Simulation summary

1. orthorhombic lithium nickel silicate (Fmm2, No. 42): r2SCAN+U formation energy -2.35 eV per atom
2. triclinic Co₂Cs₅O₇ (P-1, No. 2): r2SCAN+U formation energy -1.33 eV per atom